## interstitial H near the interface of amorphous Al2O3 on amorphous InGa3Zn2O8, 1.4 Å into the amorphous InGa3Zn2O8 from interface 2, bonded to 1 O at charge +1, bonded to 2 Ga at charge -1
TASK results
remark: one site in one model; one charge is only metastable; the glass itself may hold the carrier; the same calculation in HSE06 missed its lab check
thermodynamic transition level ε(+1/-1) relative to the valence band maximum of amorphous InGa3Zn2O8: 2.80 eV

## O vacancy with added N near the amorphous HfO2/amorphous InGa3Zn2O8 interface, 0.7 angstroms inside the InGa3Zn2O8 (amorphous) from interface 1
HISS results
remark: one site in one model; includes a wider rearrangement of the stack; the same calculation in HSE06 missed its lab check
thermodynamic transition level ε(+4/+3) relative to the valence band maximum of amorphous InGa3Zn2O8: 2.58 eV